* HfO2 with the monoclinic P21/c structure, Ca acceptors on 6.25% of the cation sublattice, O-site vacancies (3.12%) providing charge compensation, Hf30Ca2O62 SQS supercell, one configuration, matched to the polar phase's (001) plane at +2% biaxial strain, own lowest-energy orientation: DFT-PBEsol (remark: not checked against measurements) energy relative to the polar Pca21 film -72.6 meV per formula unit
* Hf0.5Zr0.5O2 with the monoclinic P21/c structure, Sr acceptors on 6.25% of the cation sublattice, O-site vacancies (3.12%) providing charge compensation, Hf15Zr15Sr2O62 SQS supercell, one configuration, matched to the polar phase's (111) plane at +2% biaxial strain, own lowest-energy orientation: HSE06 on r2SCAN+rVV10 geometries (remark: not checked against measurements) energy relative to the polar Pca21 film -1.1 meV per formula unit
* antipolar orthorhombic Pbca HfO2 with an indium cation fraction of 6.25% and a compensating oxygen-vacancy concentration of 1.56% of O sites, Hf30In2O63 SQS supercell, one configuration, matched to the polar phase's (111) plane at -2% biaxial strain, own lowest-energy orientation: DFT-PBEsol (remark: not checked against measurements) energy relative to the polar Pca21 film -10.0 meV per formula unit
* monoclinic (P21/c) ZrO2 with Ba on 6.25% of the cation sites and compensating vacancies on 3.12% of the O sites, clamped to the polar phase's (111) plane at 0% biaxial strain, in its own lowest orientation, one quasi-random Zr30Ba2O62 cell: DFT (LDA) (remark: not checked against measurements; the monoclinic phase is strongly distorted) energy relative to the polar Pca21 film 47.1 meV per formula unit
* antipolar orthorhombic Pbca Hf0.5Zr0.5O2 with a barium cation fraction of 6.25% and a compensating oxygen-vacancy concentration of 3.12% of O sites, Hf15Zr15Ba2O62 SQS supercell, one configuration, matched to the polar phase's (111) plane at +2% biaxial strain, own lowest-energy orientation: r2SCAN+rVV10 (remark: not checked against measurements; the polar phase is strongly distorted) energy relative to the polar Pca21 film -10.3 meV per formula unit
* HfO2 + 6.25 at.% Sn (cation basis), orthorhombic Pbca, antipolar, Hf30Sn2O64 SQS supercell, one configuration, matched to the polar phase's (111) plane at 0% biaxial strain, own lowest-energy orientation: DFT-PBEsol (remark: not checked against measurements) energy relative to the polar Pca21 film -14.6 meV per formula unit
* P42/nmc tetragonal HfO2, Gd on 6.25% of cation sites, compensating O vacancies on 1.56% of O sites, Hf30Gd2O63 SQS supercell, one configuration, matched to the polar phase's (001) plane at +1% biaxial strain, own lowest-energy orientation: HSE06 on r2SCAN+rVV10 geometries (remark: the same calculation in r2SCAN+rVV10 missed its lab check; the tetragonal cell is distorted, and is tetragonal only on average) energy relative to the polar Pca21 film 4.0 meV per formula unit
* polar orthorhombic ZrO2 (space group 29) with cation-site Sr at 6.25% and compensating O vacancies on 3.12% of the O sublattice, Zr30Sr2O62 SQS supercell, one configuration, matched to the polar phase's (001) plane at 0% biaxial strain, own lowest-energy orientation: DFT (LDA) (remark: not checked against measurements) energy relative to the polar Pca21 film 0.0 meV per formula unit